Computed values

## amorphous WO3 with 4.1 OH per nm² (a model of tungsten's native oxide) versus methylated amorphous SiO2 (a model of SiOCH), with 2.8 Si-CH3 and 1.4 OH per nm², initial uptake of bis(ethylcyclopentadienyl)ruthenium after the inhibitor butylphosphonic acid (100 Pa; a layer with a one-molecule gap in each cell wherever it stays, which leaves SiOCH with none), precursor partial pressure 10 Pa
transition-state theory on optB88-vdW//r²SCAN+rVV10 (no better than guessing on published processes) results
remark: r2SCAN+rVV10 missed its lab check on sticking probabilities; first steps on ideal surfaces, not a film's selectivity; one patch of a glass that a learned potential made; the slab may have a lower form; this approach missed its lab check on selectivity; uptake on SiOCH may be too high; uptake on oxidised W is rough
log10 of the uptake rate on oxidised W over that on SiOCH at 350 °C: 10.6